DFT results

tetragonal ZrO2(100), ZrO2-terminated, with ZrO2 beneath
functional: DFT-r2SCAN
specific surface energy: 1.44 J/m2
lab value: ZrO2 (tetragonal, P42/nmc): mean surface energy 0.9 J/m² (powder, nanostructure, surface enthalpy, nanocrystalline, area from XRD crystallite size, oxide melt solution calorimetry)

Sr2SnMoO6(010) in P21/c, No. 14, terminated by a half-occupied layer of O, with a half-occupied layer of O and Sr2SnMoO2 beneath
functional: DFT-r2SCAN
specific surface energy: 0.38 J/m2

Ba2ZnMoO6(111) in Fm-3m, No. 225, terminated by a half-occupied layer of Zn, with BaO3 beneath
functional: DFT-r2SCAN
specific surface energy: 0.94 J/m2

Sr3Al2N4(001) in Pnna, No. 52, terminated by 2 Sr, with Sr beneath
functional: DFT-r2SCAN
specific surface energy: 0.95 J/m2

KHoW2O8 in C2/c, (22-1) surface, ending in O over KWO
functional: DFT-r2SCAN
specific surface energy: 0.74 J/m2

BaYCuSe3(011) in Cmcm, No. 63, Cu-terminated, with Se beneath
functional: r²SCAN+rVV10
specific surface energy: 0.65 J/m2

WO3(001) in P212121, No. 19, O-terminated, with WO2 beneath
functional: DFT-r2SCAN
specific surface energy: 0.43 J/m2

YbSb2S4(001) in Pnma, No. 62, Sb-terminated, with S and S beneath
functional: DFT-r2SCAN
specific surface energy: 0.17 J/m2